LiNaNb2O6 (space group Pmm2)
functional: DFT-HSE06
calculated energy gap: 3.34 eV

Bi2Te3-type In2Te3, -2.4% uniaxial strain parallel to [0001]
functional: rVV10
remark: without LO-TO splitting
highest-frequency Γ mode without LO–TO splitting: 131 cm⁻¹